With DFT (r2SCAN), we obtain for Ta5Mo4Pd in P4/mmm a V/N of 16.7 Å3/atom. Calculations on BaMn2(PO4)2 in C2 with r²SCAN+U yield a V/N of 15.2 Å3/atom.